Computed values

Within harmonic transition-state theory on RPBE//rev-vdW-DF2, Si$_{2}$H$_{6}$* dissociation to 2 SiH$_{3}$* on Mo(110) pre-covered with 10.7 O atoms/nm² (cell cross-section 1.12 nm^2) (remark: the layer rearranges into a higher form than its reference, and a lower one may exist; an adsorbed state may be short-lived; the layer has a lower arrangement that the search missed) is found to have a 300 °C reverse rate constant per site at unit coverages, log10(k/s⁻¹) of -7.7.